First-principles data

r²SCAN on r²SCAN+rVV10 geometries predicts that a surface Al atom (bonded to 3 O, and to O of the adsorbate; 0.4 Å above the adsorbate-free surface's top heavy atom) beside reacted hexafluoroacetylacetone (enol) (split into C5HF6O2 (on Al) and H (on O)) on bare (0001) surface of α-Al₂O₃ (coverage 0.73 per nm²) (remark: other products may be lower) has a ground-state partial charge on Al from Bader analysis of 2.49 e and a final-state partial charge on Al from Bader analysis, including the charge of the core hole of 2.98 e.